Calculations on SnGeSi4O12 in C2 with WC (remark: doubtful: it includes the strain energy of another functional's geometry) yield an alloy formation enthalpy from the C2 parent compounds SnSi2O6 and GeSi2O6 of 2.439 meV per atom. Calculations on a (11-20)-oriented ordered CaZnS1.5Se0.5 surface in #156 (10.4 Å thick) with CHGNet 0.3.0 (machine-learned potential) yield a surface energy σ of 0.27 J/m2. With DFT-PBEsol, we obtain for a (0 0 1)-oriented Nb2Mo3 surface in #12 (13.7 Å thick) a density of states within about 0.2 eV of the Fermi energy of 0.783 states/eV per atom. With PET-OMat-S (machine-learned potential), we obtain for Zn substituting for Si (site 2 of 2) in PdNiSi2 in Pmn21 (1 in 16) a substitution energy of 0.15 eV. With PBEsol+D3(BJ), we obtain for Mg substituting for Ga in GaBP2 in P3m1 (1 in 9) (remark: doubtful: it includes the strain energy of another functional's geometry) a substitution energy of 0.36 eV. Calculations on a (1 1 0)-oriented TiSnS4 surface in #74 (10.2 Å thick) with DFT (LDA) yield a surface energy σ of 0.48 J/m2. With DFT-PBE, we obtain for MgPbSSe in #160 a calculated band gap Eg of 0.82 eV. With DFT-PBE, we obtain for W3Al in #71 a volume of 15.8 Å^3/atom. Calculations on the (100) surface of WMo3N2 in Imm2 (8.4 Å film) with DFT-PBE yield a vacuum work function of 4.01 eV. Calculations on the neutral N interstitial in NaAg2 in #227 (simulation box of 24 atoms) with LAK yield a density of states within about 0.4 eV of the Fermi energy of 0.260 states/eV per atom. With hybrid DFT (HSE06), we obtain for a free-standing 2D crystal of ordered W0.5Mo0.5Te2 in #8 (layer count 1) a calculated band gap Eg of 1.65 eV. With DFT-PBEsol, we obtain for a (111) slab of MgAg3 (approximately 7 Å thick, with Ti on the outermost Mg sites) (remark: doubtful) a density of states within about 0.2 eV of the Fermi energy of 1.077 states/eV per atom. With DFT-PBE, we obtain for Ca2CrWO8 in #119 a volume of 14.9 Å^3/atom. With DFT (r2SCAN), we obtain for a (0 0 1)-oriented trirutile CoTa2O6 surface (4.5 Å thick) a surface energy σ of 2.95 J/m2. With DFT (r2SCAN), we obtain for a (1 1 0)-oriented RuNi surface in #123 (9.1 Å thick) a density of states within about 0.2 eV of the Fermi energy of 1.406 states/eV per atom. Calculations on a (11-20)-oriented Al2O3 surface in #160 (4.5 Å thick) with DFT-PBEsol yield an electron affinity of 3.55 eV. In experiments on Al2O3 (amorphous), the electron affinity is 3 eV. Calculations on a sheet of γ-GaSe in R3m (1 layer) with HSE06+D4 yield an electron affinity of 3.45 eV. In experiments on GaSe (phase not stated), the electron affinity is 3.35 eV. Calculations on a (0 1 0)-oriented AgGaAsBr surface in #9 (8.3 Å thick) with DFT-PBEsol yield an electron affinity of 3.95 eV. With vdW-DF-C09, we obtain for a (11-20)-oriented TiNbCN surface in #160 (9.3 Å thick) (remark: doubtful) a density of states within about 0.2 eV of the Fermi energy of 0.335 states/eV per atom. With r²SCAN+D3(BJ), we obtain for a (0 1 0)-oriented In2AlP3 surface in #44 (18.2 Å thick) (remark: doubtful: it includes the strain energy of another functional's geometry) a surface energy σ of 0.90 J/m2. Calculations on F substituting for O (site 5 of 8) in NbVMoO8 in #8 (6.25% F doping) with PBE0 yield a calculated E_gap (HOMO-LUMO) of 2.758 eV, a total spin magnetic moment of the cell of 1 μB and a maximum spin magnetic moment on a single atom of 0.670 μB. Calculations on a free-standing 2D crystal of GeBiSbSe4 with DFT-PBEsol yield a calculated band gap Eg of 0.00 eV. Calculations on Cr4Fe3RuN2 in I4/mmm with DFT-PBEsol (remark: doubtful) yield a mass per unit volume of 8.083 g/cc, a mean nearest-neighbor separation of 2.013 Å, a unit-cell parameter a of 5.302 Å, a cell length c of 7.375 Å, an average nearest-neighbor distance around Fe (CN = 2) of 2.106 Å and an average nearest-neighbor distance around Ru (CN = 2) of 2.629 Å. Calculations on a (1 0 0)-oriented ordered NiGe0.5Si0.5 surface in #31 (8.4 Å thick) with PET-OMat-S (machine-learned potential) yield a surface energy σ of 1.52 J/m2. Calculations on a free-standing 2D crystal of ordered InTe0.25Se0.25S0.5 in #6 (layer count 1) with r²SCAN+D4 yield a calculated band gap Eg of 1.62 eV. With DFT-PBE, we obtain for a (1 1 0)-oriented chalcopyrite-type ZnGeP2 surface (7.8 Å thick) a surface energy σ of 0.73 J/m2. With PET-OMAD-S (machine-learned potential), we obtain for a neutral As interstitial in gray As in #166 (32-atom simulation cell, with respect to the elemental phases) (remark: doubtful: it relaxed to a cell whose proportions differ from the given one's by over 8%) a ΔEf of 2.79 eV. Calculations on Fe2TeSO8F2 in #5 with DFT-PBEsol yield a unit-cell parameter a of 7.609 Å, a unit-cell parameter b of 7.267 Å and a cell length c of 7.489 Å. Calculations on GaAl2P3 in #156 with PBE0@PBE yield a calculated band gap Eg of 2.89 eV. With hybrid DFT (HSE06), we obtain for a (0001)-oriented Sc2O3 surface in #164 (5.5 Å thick) an electron affinity of 2.44 eV. Calculations on a (1 0 0)-oriented ordered Si0.5Ge0.5 surface in #40 (5.9 Å thick hydrogen-passivated film) with DFT (r2SCAN) yield an ionization potential (IP) of 4.84 eV. Calculations on a (0 0 1)-oriented YNbO4 surface in #13 (10.5 Å thick) with DFT-PBEsol yield a surface energy σ of 1.02 J/m2.